Calculated properties

* NaH2PO4 [P21/c], (010) surface plane: r²SCAN surface formation energy 0.33 J/m2
* Ga2Ge2O7 [P21/c], (10-1) surface: r²SCAN surface formation energy 1.12 J/m2